* interstitial C near the SiO₂/4H-SiC interfaces on both polar faces (model 3), SiO₂/4H-SiC(0001) Si-face interface 1, 4.8 Å into the amorphous SiO₂, neighbours 1 O, 1 Si at q = +2 and 1 O, 2 Si at q = -2: DFT-HSE06 (remark: one site in one model; one charge is only metastable; a lower electronic state wasn't relaxed; includes a wider rearrangement of the stack; not converged with the cell's size; its depth differs with its charge; this method missed its lab check) vertical (-2 → -1) level relative to the valence band maximum of 4H-SiC 3.51 eV, relaxation energy after the vertical transition from charge -2 to -1 0.53 eV, mass-weighted structural difference between the equilibrium geometries in charge states -1 and -2 1.5 amu^½ Å